Computed values

amorphous In-Zn oxide (In:Zn = 5:1), In atom (bonded to 5 O at 2.05 to 2.21 Å), defect-free, quenched sample 5
functional: r2SCAN with semicore states
remark: such values missed their lab check, which had only other elements; a learned potential made the glass
¹¹⁵In quadrupolar coupling constant C_Q: 75 MHz

β-Si₃N₄(0001) bearing 6.0 NH₂ groups and 6.0 NH groups per nm², reaction N-H* + FeCp2 → N-Fe(C5H5)* + CpH (first ligand exchange), cell cross-section 1.50 nm² parallel to the surface
functional: r2SCAN+rVV10
remark: this method missed its lab check on barriers; a spin crossing wasn't calculated; its electronic state is in doubt
activation barrier from the adsorbed state: 2.85 eV
relative energy of the transition state (zero = separated reactants): 2.31 eV
reverse barrier height with respect to the products in their adsorbed state: 1.09 eV
overall energy barrier including desorption (largest rise from any state to a later one): 2.85 eV